Simulation summary

[r²SCAN+U] tetragonal perovskite KCrF3: average Bader volume per K atom = 19.2 Å3, average Bader volume per Cr atom = 10.0 Å3, average Bader volume per F atom = 14.7 Å3
[r²SCAN+U+rVV10] CsNiRuBr6 in P312: average Bader volume per Cs atom = 39.4 Å3, average Bader volume per Ni atom = 11.1 Å3, average Bader volume per Ru atom = 14.7 Å3, average Bader volume per Br atom = 34.0 Å3
[r²SCAN+U+rVV10] MnCrI4 in C2/m: average Bader volume per Mn atom = 13.5 Å3, average Bader volume per Cr atom = 13.5 Å3, average Bader volume per I atom = 43.3 Å3
[r²SCAN+U] ZnNiP2O7 in P-1: average Bader volume per Zn atom = 9.1 Å3, average Bader volume per Ni atom = 10.1 Å3, average Bader volume per P atom = 2.7 Å3, average Bader volume per O atom = 13.6 Å3
[r2SCAN meta-GGA] Cr7Mn in R-3m: average Bader volume per Cr atom = 13.2 Å3, average Bader volume per Mn atom = 13.5 Å3
[r²SCAN+rVV10] TcH3C2O2Cl2 in P-1: average Bader volume per Tc atom = 12.9 Å3, average Bader volume per H atom = 6.2 Å3, average Bader volume per C atom = 7.5 Å3, average Bader volume per O atom = 14.6 Å3, average Bader volume per Cl atom = 29.0 Å3
[r2SCAN meta-GGA] Ba3Pt2In9 in Immm: average Bader volume per Ba atom = 27.9 Å3, average Bader volume per Pt atom = 28.7 Å3, average Bader volume per In atom = 27.2 Å3
[r²SCAN+U] Sr3ZnCoO6 in C2/c: average Bader volume per Sr atom = 15.7 Å3, average Bader volume per Zn atom = 10.4 Å3, average Bader volume per Co atom = 6.7 Å3, average Bader volume per O atom = 12.9 Å3